DFT results

When Ti2AlC MAX phase [P63/mmc] is calculated with LAK, the DOS within ~0.4 eV of E_F is 0.331 states/eV per atom.
When a neutral Cs vacancy in CsMn2P2 [I4/mmm] (25-atom cell) is calculated with DFT-r2SCAN (remark: doubtful: the run may have ended in a false, metastable or unconverged electronic or spin state), the DOS within ~0.4 eV of E_F is 0.539 states/eV per atom, the spin polarization near the Fermi level is -39.03 %, the total spin moment per cell is 20.74 Bohr magnetons and the maximum local spin moment is 2.074 Bohr magnetons.
When a neutral Si vacancy (site 4 of 8) in HfTi2TaSi8 [Pm] (24-atom cell) is calculated with DFT-PBE, the DOS within ~0.4 eV of E_F is 0.303 states/eV per atom.
When C15 ZrMo2 [Fd-3m] is calculated with DFT-PBEsol, the DOS within ~0.4 eV of E_F is 0.631 states/eV per atom.
When HfZrTiN3 [P3m1] is calculated with MS2, the DOS within ~0.4 eV of E_F is 0.335 states/eV per atom.
When neutral v_Si (site 2 of 4) in PbGeSi4 [P3m1] (supercell size: 24 atoms) is calculated with DFT (LDA), the DOS within ~0.4 eV of E_F is 0.234 states/eV per atom.
We ran DFT-PBE on YTaW4 [F-43m] and found that its DOS within ~0.4 eV of E_F is 0.477 states/eV per atom.
When Pt3Ni5Ge2Si2 [P3m1] is calculated with rSCAN, the DOS within ~0.4 eV of E_F is 0.396 states/eV per atom.
When HfMoNi2Si8 [P2/m] is calculated with DFT-PBE, the DOS within ~0.4 eV of E_F is 0.394 states/eV per atom.
When Nb substituting for Hf (site 1 of 3) in Hf3P2 [Pnma] (1 in 24) is calculated with DFT-PBEsol, the DOS within ~0.4 eV of E_F is 0.459 states/eV per atom.
We ran AM05 on a neutral In-on-As antisite in InAlAsSb [R3m] (28-atom cell) and found that its DOS within ~0.4 eV of E_F is 0.428 states/eV per atom.
When Zn_Cu in CuCr2S4 (copper thiochromite) [I41/amd] (1 in every 4 substituted) is calculated with DFT-PBE, the DOS within ~0.4 eV of E_F is 0.351 states/eV per atom, the spin polarization near the Fermi level is 85.03 %, the total spin moment per cell is 21.05 Bohr magnetons and the maximum local spin moment is 2.760 Bohr magnetons.
When a neutral Cu vacancy in Ti2W2Cu [Cm] (25-atom cell) is calculated with DFT-PBEsol, the DOS within ~0.4 eV of E_F is 0.984 states/eV per atom.
When a neutral Pt-on-Ge antisite in PtPdGeSi [Pmn21] (32-atom cell) is calculated with DFT-PBE, the DOS within ~0.4 eV of E_F is 0.259 states/eV per atom.
When C_N in Sc3NSe3 [P-62m] (doped with 25% carbon) is calculated with SCAN, the DOS within ~0.4 eV of E_F is 0.135 states/eV per atom.
When neutral v_Ru in RuO2 (ruthenium oxide) [Pa-3] (supercell size: 24 atoms) is calculated with DFT-PBE, the DOS within ~0.4 eV of E_F is 0.630 states/eV per atom.
We ran DFT-PBEsol on neutral v_Zr (site 1 of 2) in HfZr3Nb2N6 [P-6m2] (supercell size: 48 atoms) and found that its DOS within ~0.4 eV of E_F is 0.287 states/eV per atom.
When NbWSe4 [Pm] is calculated with DFT (LDA), the DOS within ~0.4 eV of E_F is 0.454 states/eV per atom.
When Pt_Pd in pyrite-type palladium diarsenide (1 in every 8 substituted) is calculated with DFT-PBEsol, the DOS within ~0.4 eV of E_F is 0.219 states/eV per atom.
We ran RPBE on LuYIr6C4 [P6/mmm] and found that its DOS within ~0.4 eV of E_F is 0.469 states/eV per atom.
We ran rev-vdW-DF2 on Mo3VS7Se [P3m1] and found that its DOS within ~0.4 eV of E_F is 0.179 states/eV per atom, its spin polarization near the Fermi level is -16.99 % and its maximum local spin moment is 0.688 Bohr magnetons.
We ran PBE+D3(BJ) on P substituting for S (next to 3 Mo) in MoVS4 [P-6m2] (1 in 16) and found that its DOS within ~0.4 eV of E_F is 0.403 states/eV per atom, its spin polarization near the Fermi level is -20.96 %, its total spin moment per cell is 3.107 Bohr magnetons and its maximum local spin moment is 0.719 Bohr magnetons.
When PdSeS [Pca21] is calculated with DFT-PBEsol (remark: doubtful), the DOS within ~0.4 eV of E_F is 0.173 states/eV per atom.
When Ge_Si in C40 tantalum disilicide [P6422] (doped with 5.56% germanium) is calculated with DFT-PBEsol, the DOS within ~0.4 eV of E_F is 0.307 states/eV per atom.